First-principles data

formula & space group & case & method & result & lab value \\
\hline
tetragonal ScTi$_2$Al & I4/mmm & - & PBE & enthalpy of formation -0.17 eV/atom & - \\
Cs2PtO2 & I4/mmm & - & r2SCAN+rVV10 & volume 26.9 Å³/atom & - \\
cubic Rb$_2$PoBr$_6$ & Fm$\bar{3}$m & - & r2SCAN+rVV10 & enthalpy of formation -1.26 eV/atom & - \\
rhombohedral PbCdF$_6$ & R$\bar{3}$ & - & HSE06 & theoretical electronic band gap 3.77 eV & - \\
orthorhombic K$_2$OsAs$_2$ & Ibam & - & r2SCAN & maximum local moment m$_{max}$ 0.28 μ_B; magnetic polarization J 0.00 T; abs((N_↑ − N_↓)/(N_↑ + N_↓)) at E$_F$ 0.0 %; energy by which FM order is favored over the best competing order -6.4 meV per magnetic atom & - \\
rhombohedral CoCr$_3$O$_6$ & R$\bar{3}$ & - & r2SCAN+U & enthalpy of formation -2.07 eV/atom & - \\
TlBiSeBr2 & Pnma & - & r2SCAN+rVV10 & net spin moment 0.00 μB/atom & - \\
monoclinic NaPdO$_2$ & C2/m & - & r2SCAN & volume 11.4 Å³/atom & - \\
monoclinic Rb$_2$SiOSe$_2$ & C2/m & - & HSEsol & enthalpy of formation -1.58 eV/atom & - \\
Al2VO4 & Imma & - & HSE06 & volume 9.5 Å³/atom & - \\
cubic Cr$_3$AlC & Pm$\bar{3}$m & spin-paired calculation & r2SCAN & enthalpy of formation 0.14 eV/atom & - \\
cubic BiBO$_3$ & P2$_1$3 & - & HSE06 & enthalpy of formation -1.82 eV/atom & - \\
orthorhombic Ba$_2$Lu$_2$S$_5$ & Amm2 & - & r2SCAN with spin-orbit coupling & VB-edge spin splitting Δ$_v$ from r2SCAN 2 meV; r2SCAN-calculated Rashba SOC parameter α of the VB edge 0.13 eV Å; single-axis spin fraction at the valence band edge in r²SCAN 100 %; overall uniaxial spin fraction at the valence band maximum in r²SCAN 100 %; r2SCAN spin splitting at the conduction band minimum 0.000 meV & - \\
Hg3(BO3)2 & R-3c & - & PBE0 & theoretical electronic band gap 5.25 eV & - \\
orthorhombic Hf$_2$ZnSn$_2$ & Immm & - & r2SCAN & crystal density 10.45 g/cm3; formation energy with respect to competing phases 162 meV/atom; crystal binding energy relative to isolated atoms 4.31 eV/atom; DOS at E$_F$ 0.25 per eV per atom & - \\
Ti3V3Ge2B & P-62m & - & r2SCAN & modulus of rigidity (G) 100 GPa; elastic modulus 247 GPa & - \\
tetragonal FeCoIr$_2$ & P4mm & - & r2SCAN & volume 12.8 Å³/atom & - \\
monoclinic Y$_2$Pt$_2$Cu$_{15}$ & C2/m & - & r2SCAN & crystal density 9.63 g/cm3; formation energy with respect to competing phases 33 meV/atom; crystal binding energy relative to isolated atoms 4.36 eV/atom; DOS at E$_F$ 0.34 per eV per atom & - \\
hexagonal ZnMn$_3$O$_4$ & P6$_3$mc & - & r2SCAN+U & crystal density 4.71 g/cm3; formation energy with respect to competing phases 13 meV/atom & - \\
BaO·2H2O & P4mm & - & r2SCAN+rVV10 & enthalpy of formation -1.56 eV/atom & Ba(OH)2(H2O) (phase not stated): formation enthalpy -298.4 kcal/mol, or -1.617 eV/atom (298 K) \\
trigonal MnNbI$_6$ & P$\bar{3}$1m & - & r2SCAN+U+rVV10 & enthalpy of formation -0.65 eV/atom & - \\
orthorhombic Cd$_3$SnAs$_2$Te$_2$ & Pmc2$_1$ & - & PBEsol & volume 31.6 Å³/atom & - \\
MgMn3N & Pm-3m & - & r2SCAN & enthalpy of formation -0.28 eV/atom & - \\
CsWSbO6 & Ima2 & - & PBEsol & thermal pressure coefficient at room temperature (PBEsol) 1.57 MPa/K & - \\